Co (Fm-3m), solute Sn on the (111) surface, unreconstructed, with the B step (close-packed, with a triangular microfacet), on the vicinal (332) surface with terraces 11.3 Å wide, one Sn per 7.3 Å of step, with Sn as an adatom on the terrace, in an hcp hollow / DFT (PBEsol) (remark: not checked against measurements; on a coarse k-mesh) / energy above its best site as an adatom on the terrace 0.01 eV
Al(CH$_3$)$_2$(iPr-amd) adsorbed on Al-terminated NiAl(100), iPr-amd: N,N'-diisopropylacetamidinate / r2SCAN+rVV10//rev-vdW-DF2 (remark: the same calculation in rev-vdW-DF2 missed its lab check on binding energies; some starts fell apart, so it may be short-lived) / harmonic free energy of adsorption at 10 Pa (200 °C) -0.80 eV / harmonic free energy of adsorption at 10 Pa (300 °C) -0.43 eV / harmonic free energy of adsorption at 10 Pa (400 °C) -0.07 eV
amorphous mixed oxide of indium, gallium and zinc in the atomic proportions 3:1:1, In atom (with a share of the trapped electrons; neighbours O at 2.09, 2.12 and 2.22 Å; nearest metal Ga at 2.74 Å; 1.74 Å from the defect) at an O vacancy with one H 3.6 Å away (charge -1; as H on metal; the missing O was bonded to 3 In; the metals nearest to the vacant site are Ga at 1.7 Å, In at 1.7 Å, In at 2.3 Å, In at 3.1 Å and In at 3.1 Å) / HSE06 ΔSCF on r2SCAN geometries (remark: not checked against measurements; a learned potential made the glass; it may ionize in a larger cell; metals trap two of the electrons, and in HSE06 such forms are almost never as stable as charge +1; without the cell's charged background, about 0.2 eV higher per unit of positive charge) / core-level In 3d binding-energy shift (relative to its element's mean in the defect-free film) -0.38 eV
elementary step CCCC* → CCC* + C* on RuAl(110) with mixed Al/Ru termination / RPBE//rev-vdW-DF2 (remark: not checked against measurements) / reaction energy (each species adsorbed separately) -0.12 eV
amorphous In-Ga-Zn oxide (In:Ga:Zn = 3:1:2), random O atom, defect-free / r2SCAN with half a core hole (remark: such values missed their lab check; a learned potential made the glass) / centroid of the O K-edge absorption (over 528 to 548 eV, with 1 eV broadening, calibrated to ZnO's measured peak, mean over the 5 sites where it's bonded to 2 In and 1 Zn) 538.59 eV / centroid of the O K-edge absorption (over 528 to 548 eV, with 1 eV broadening, calibrated to ZnO's measured peak, mean over the 4 sites where it's bonded to 2 In and 2 Zn) 538.44 eV / centroid of the O K-edge absorption (over 528 to 548 eV, with 1 eV broadening, calibrated to ZnO's measured peak, mean over the 5 sites where it's bonded to 3 In) 538.49 eV / centroid of the O K-edge absorption (over 528 to 548 eV, with 1 eV broadening, calibrated to ZnO's measured peak, mean over the 3 sites where it's bonded to 3 In and 1 Ga) 538.66 eV / centroid of the O K-edge absorption (over 528 to 548 eV, with 1 eV broadening, calibrated to ZnO's measured peak, mean over the 11 sites where it's bonded to 3 In and 1 Zn) 538.45 eV / centroid of the O K-edge absorption (over 528 to 548 eV, with 1 eV broadening, calibrated to ZnO's measured peak, mean over the 7 sites where it's bonded to 1 In, 1 Ga and 1 Zn) 538.69 eV
vacant O site near the interface of SiO$_2$ on the (001) surface of Si$_{0.75}$Ge$_{0.25}$ strained to Si, 0.9 Å into the Si0.75Ge0.25 from interface 1, total charge 0, reaction: Si-Si + H2O → Si-OH + H-Si / r2SCAN + harmonic transition-state theory (remark: one path at one site in one model; the bonds that change differ from those named; only H's modes are counted, with one too many at the saddle; no tunnelling; not checked against measurements) / kinetic isotope effect on the reverse rate, hydrogen over deuterium (at 125 °C) 0.7 / kinetic isotope effect on the reverse rate, hydrogen over deuterium (at 400 °C) 0.8
a shorted capacitor of polar (Pca21) ZrO2 (111) between Ru(0001) electrodes, 10 cation planes thick, hcp Ru strained to fit the film, abrupt single-domain model, polarization counted from cubic fluorite / RPBE on r2SCAN+rVV10 geometries (remark: the same calculation in r2SCAN+rVV10 missed its lab check; includes any change in the interface's bonding) / change in the electron barrier on polarization switching (pointing away from the electrode minus toward it) -0.22 eV
amorphous In-Zn oxide (In:Zn = 1:1), O atom (bonded to 2 In and 2 Zn; 3.07 Å from the defect) at an O vacancy holding two H (charge +2; as one H on metal and a hydroxyl; the missing O was bonded to 3 In and 1 Zn; nearest metals Zn at 1.8 Å, In at 2.2 Å, In at 2.3 Å, In at 2.8 Å and In at 3.0 Å) / r2SCAN meta-GGA (remark: not checked against measurements; a learned potential made the glass; without the cell's charged background, about 0.2 eV higher per unit of positive charge; with the core hole its sign may differ) / initial-state O 1s binding-energy shift (relative to its element's mean in the defect-free film) 0.28 eV / initial-state O 1s binding-energy shift (relative to the same atom without the defect) -0.01 eV